DFT results

1. Ni2Mn3Cr(PO4)6 (P1): r2SCAN+U Ni 3d orbital occupancy per atom 8.2, occupied Ni 3d band centre relative to the VBM -3.70 eV, Mn 3d orbital occupancy per atom 4.8, occupied Mn 3d band centre relative to the VBM -4.82 eV, Cr 3d orbital occupancy per atom 4.0, occupied Cr 3d band centre relative to the VBM -2.49 eV
2. CaLaBiO (P4/nmm): r2SCAN+rVV10 La 5d orbital occupancy per atom 1.6, centre of gravity of the occupied La 5d states with respect to the Fermi energy -3.11 eV, La 4f orbital occupancy per atom 0.2, centre of gravity of the occupied La 4f states with respect to the Fermi energy -2.80 eV, Bi 6s orbital occupancy per atom 1.7, centre of gravity of the occupied Bi 6s states with respect to the Fermi energy -9.83 eV